Computed values

crystal & symmetry & system & theory & remark & Q at fixed vacancy concentration [eV] \\
\hline
Ni2Al3 & P-3m1 & Y migration by the vacancy mechanism, on Ni's site, paired with a vacancy of Ni & r2SCAN & this method missed its lab check & 1.62 \\
RuSi & Pm-3m & V migration by the vacancy mechanism, on Ru's site, paired with a vacancy of Ru & r2SCAN & this method missed its lab check; an upper bound & 3.53 \\
NiAl & Pm-3m & Ca migration by the vacancy mechanism, starting from Ca on Ni's site and a vacancy of Ni, whose lowest pair has Ca moved to Al's site & r2SCAN & this method missed its lab check; may not be converged with the cell's size; an upper bound & 2.63 \\
ZrC & Fm-3m & Ni migration by the vacancy mechanism, on Zr's site, paired with a vacancy of Zr & optB86b-vdW on r2SCAN geometries & the same calculation in r2SCAN missed its lab check; a lower path may be missing & 1.92 \\
ZrB$_2$ & P6/mmm & Na diffusion via vacancies, substituting for Zr, as a complex with a vacant Zr site & optB86b-vdW on r2SCAN geometries & the same calculation in r2SCAN missed its lab check; may not be converged with the cell's size; a lower, disordered structure isn't counted & 5.34 \\
AlTi$_2$N & P6$_3$/mmc & Os diffusion via vacancies, substituting for Al, as a complex with a vacant Al site & PBEsol on r2SCAN geometries & the same calculation in r2SCAN missed its lab check & 1.00 \\
MoP & P$\bar{6}$m2 & Sc diffusion via vacancies, substituting for Mo, as a complex with a vacant Mo site & optB86b-vdW on r2SCAN geometries & the same calculation in r2SCAN missed its lab check; a structure wasn't relaxed in its final electronic state & 3.87 \\
V$_2$N & P$\bar{3}$1m & K diffusion via vacancies, substituting for V, as a complex with a vacant V site & r2SCAN & this method missed its lab check & 1.67 \\
Ta2N & P-31m & V migration by the vacancy mechanism, on Ta's site, paired with a vacancy of Ta & PBEsol on r2SCAN geometries & the same calculation in r2SCAN missed its lab check & 3.39 \\
NbN & P$\bar{6}$m2 & Ga diffusion via vacancies, substituting for Nb, as a complex with a vacant Nb site & r2SCAN & this method missed its lab check & 2.09 \\
MoC & P$\bar{6}$m2 & Pt diffusion via vacancies, substituting for C, as a complex with a vacant C site & PBEsol on r2SCAN geometries & the same calculation in r2SCAN missed its lab check; an upper bound & 2.12 \\
Ti$_3$SiC$_2$ & P6$_3$/mmc & Na diffusion via vacancies, substituting for Si, as a complex with a vacant Si site & r2SCAN & this method missed its lab check & 0.91 \\
HfN & Fm$\bar{3}$m & Os diffusion via vacancies, substituting for Hf, as a complex with a vacant Hf site & PBEsol on r2SCAN geometries & the same calculation in r2SCAN missed its lab check & 2.65 \\
Al$_2$Pt & Fm$\bar{3}$m & Sb diffusion via vacancies, substituting for Al, as a complex with a vacant Al site & r2SCAN & this method missed its lab check & 1.06 \\
Ni$_2$Si & Pnma & Sb diffusion via vacancies, Sb on an Ni site next to an Ni vacancy, the lowest-energy complex having Sb shifted to Si's site, axis order b < a < c & r2SCAN & this method missed its lab check; an upper bound & 0.78 \\
Ta$_2$C & P$\bar{3}$m1 & In diffusion via vacancies, substituting for Ta, as a complex with a vacant Ta site & r2SCAN & this method missed its lab check & 3.05 \\
TiB$_2$ & P6/mmm & Ir diffusion via vacancies, substituting for Ti, as a complex with a vacant Ti site & RPBE on r2SCAN geometries & the same calculation in r2SCAN missed its lab check; may not be converged with the cell's size & 4.48 \\
ScAl & Pm-3m & Y migration by the vacancy mechanism, starting from Y on Al's site and a vacancy of Al, whose lowest pair has Y moved to Sc's site & PBEsol on r2SCAN geometries & the same calculation in r2SCAN missed its lab check; the whole cell distorts, so it may depend on the cell's size; an upper bound & 2.41 \\
TaN & P$\bar{6}$2m & La diffusion via vacancies, substituting for Ta, as a complex with a vacant Ta site & PBEsol on r2SCAN geometries & the same calculation in r2SCAN missed its lab check; may not be converged with the cell's size; a structure wasn't relaxed in its final electronic state & 4.89 \\
HfC & Fm-3m & Os migration by the vacancy mechanism, on C's site, paired with a vacancy of C & PBEsol on r2SCAN geometries & the same calculation in r2SCAN missed its lab check & 1.95 \\
NbSi$_2$ & P6$_2$22 & Pd diffusion via vacancies, substituting for Si, as a complex with a vacant Si site & optB86b-vdW on r2SCAN geometries & the same calculation in r2SCAN missed its lab check & 0.58 \\
NbAl3 & I4/mmm & Cd migration by the vacancy mechanism, on Al's site, paired with a vacancy of Al & PBEsol on r2SCAN geometries & the same calculation in r2SCAN missed its lab check & 1.02 \\
CoSi$_2$ & Fm$\bar{3}$m & Sc diffusion via vacancies, Sc substituting for Co together with an Co vacancy as the initial state, whose lowest-energy solute-vacancy complex places Sc on an Si site & optB86b-vdW on r2SCAN geometries & the same calculation in r2SCAN missed its lab check & 0.73 \\
AlTi$_2$C & P6$_3$/mmc & Re diffusion via vacancies, substituting for Al, as a complex with a vacant Al site & optB86b-vdW on r2SCAN geometries & the same calculation in r2SCAN missed its lab check & 0.53 \\